Compound  Space group  Theory  Remark  Result
Fe2SeS2  P-1  r2SCAN+rVV10  the magnetic order is undecided  largest site-resolved magnetic moment 3.26 μ_B; magnetic polarization J 0.07 T; absolute value of the spin polarization at EF 38 %; min(E_non-FM) − EFM -254 meV per magnetic atom
Pt4Ge5  P-4c2  r²SCAN  -  mean atomic volume 17.6 A^3/atom
RbHg2Cd2As3 (011) surface  Pmmm  r2SCAN+rVV10  -  surface energy σ 0.37 J m⁻²
V3PtC2  P63/mmc  r²SCAN  -  ΔEf -0.61 eV atom⁻¹
La2Fe3Sn5  I-42m  r²SCAN  -  computed band gap Eg 0.00 eV
V6ZnIn (102) surface  P4/mmm  r²SCAN  -  surface energy σ 2.18 J m⁻²
Ti2TcO6  P42/mnm  r2SCAN+U  -  mean atomic volume 10.7 A^3/atom
Zn2GeO3  R3c  r²SCAN  -  magnetic moment per atom 0.00 μB per atom
Na2FeAlMo2O10  P1  r2SCAN+U  -  spin-spiral stabilization energy relative to the most stable collinear configuration 0.0 meV per magnetic atom; proportion of the spin-twist energy penalty cancelled by competing interactions 30 %; angular deviation δθ from collinearity for the nearest twisted spin pair in the magnetic spiral 0.00 deg; twist rate of the spin spiral 0 ° per nm
SrBiCoSbO6  Pc  r2SCAN+U  -  mean atomic volume 12.9 A^3/atom
LiAlMo4O8  Pmc21  r2SCAN+U  -  bulk modulus B0 167 GPa
BiNi2AlO6  R3  r2SCAN+U+rVV10  -  mean atomic volume 10.5 A^3/atom
Sc5Ni2Sb  I4/mcm  GGA-PBEsol  -  modulus of elasticity in shear 24 GPa; tensile modulus 65 GPa
WMo2O7  P4/mbm  r2SCAN+rVV10  -  mean atomic volume 12.3 A^3/atom
WAsO4  P1  r2SCAN+rVV10  -  magnetic moment per atom 0.00 μB per atom
Ho2In3 (210) surface  P4/m  r²SCAN  -  WF 3.71 eV